According to DFT (LDA), Hg substituting for Ga in GaAl2N3 (Cmc21) (1 in 4) (remark: doubtful) has a net spin moment of the cell of 0.382 μB and a largest spin moment on one atom of 0.057 μB.
According to DFT (PBE), a (100) film of NbMnGe4 (about 8 Å thick ({001} on the underlying tetragonal axes), with Pb for the outermost Ge) has a magnetic moment of 0.37 μB per atom.